Calculations on a neutral O vacancy (next to 1 Si) in Hf2GeSiO8 (I-4) (24-atom cell, from the pure elements) with vdW-DF-cx (remark: doubtful: it includes the strain energy of another functional's geometry) yield a ΔE$_f$ of 6.2 eV.
Calculations on rock salt MgSe (001) (10.9 Å thick film) with rSCAN yield an ionization potential (IP) of 5.7 eV.
Calculations on the (110) surface of antifluorite Na2S (Fm-3m) (13.9 Å film) with revPBE+D3 yield a calculated min. direct gap of 2.475 eV.
Calculations on a 2D form of BiTeCl (P6$_3$mc) (2 ML) with PBE+D3(BJ) (remark: doubtful) yield a conduction band minimum below the vacuum level of 3.9 eV.
With LDA, we obtain for the Va$_{Al}^{0}$ defect (site 5 of 5) in Al$_5$GaAs$_2$Sb$_4$ (C2) (cell size N$_{atoms}$ = 36) an average outward breathing displacement of the defect's nearest neighbours of -0.239 angstrom and a greatest distance moved by any host atom of 0.406 angstrom.
Calculations on the (010) surface of SrGa2In2 (Imm2) (4.9 Å film) with PET-OMat-S (machine-learned potential) yield a surface formation energy of 0.5 J/m2.
Calculations on the (11-20) surface of TiTaNbC3 (P3m1) (4.6 Å film) with LDA yield a mean nearest-neighbor separation of 2.119 angstrom, a height difference between the highest and lowest nuclei in the film of 3.171 angstrom and a minimum nearest-neighbour distance of 2.062 angstrom.
With LDA, we obtain for VCo$_3$ (100) (I4/mmm) (6.9 Å thick film) (remark: doubtful) a work function of 4.4 eV.